formula  case  method  remark  result
low-density a-InGaZnO₄ model with ρ = 4.75 g·cm⁻³  O atom (neighbours Ga at 1.87 Å (which has 4 O), In at 2.15 Å (5 O), In at 2.26 Å (5 O), In at 2.27 Å (5 O); 2.49 Å from the defect) at interstitial H (charge -1; as H on metal; nearest metals In at 1.9 Å, In at 2.1 Å, In at 2.8 Å, In at 2.8 Å and Zn at 2.9 Å)  HSE06 ΔSCF on r²SCAN geometries  not checked against measurements; a learned potential made the glass; the structure isn't a minimum in HSE06; usually not the lowest form at this charge; without the cell's charged background, about 0.2 eV higher per unit of positive charge  O 1s core-level shift (CLS) from the mean O binding energy in the pristine film 0.03 eV
SiO₂/Si(001) (model 3)  O atom (bonded to 2 Si at 1.63 to 1.66 Å with an angle of 145°; 2.5 Å from the defect's centre; 0.1 Å into the Si from the interface) at a regular Si-Si bond with added S (charge 0; 1.5 Å into the Si from the interface) in a stack  r²SCAN ΔSCF on HSE06 geometries  atoms' shifts narrowly missed their lab check; one small model of the interface  O 1s core-level shift (CLS) referenced to the same atom in the defect-free cell 0.43 eV
OH-terminated α-cristobalite SiO₂(101) bearing 4.9 single Si–OH groups per square nanometer  O atom (in C4H10AlO4; bonded to H and O) of the adsorbed product of the step O-AlMe(OiPr)* + O3 → O-AlMe(OCMe2-OOOH)* (earlier: AlMe2(OiPr) monomer binds at O-H and loses Me as CH4), coverage 0.61 per nm²  PBEsol ΔSCF on r²SCAN+rVV10 geometries  not checked against measurements; the product may have lower forms; less sure, as electrons probably drifted into a level that the hole pulls down  O 1s core-level shift (CLS) from O bonded to O in the free O₃ molecule -2.69 eV
amorphous InGaZn₄O₇ with an amorphous Al₂O₃ overlayer  O atom (bonded to 1 H at 0.97 Å, 1 Al at 1.80 Å and 1 Zn at 2.01 Å; bonded to the added H; 0.1 Å into the amorphous InGaZn4O7 from the interface) at C on O's site with added H (charge 0; spin moment 1 μB; 1.4 Å into the amorphous InGaZn4O7 from the interface) in a stack  PBEsol ΔSCF on HSE06 geometries  atoms' shifts narrowly missed their lab check; one small model of the interface; the mean of any spin-split line; includes a wider rearrangement of the stack; a lower structure may be missing  O 1s CLS vs. mean BE inside defect-free a-InGaZn₄O₇ 2.15 eV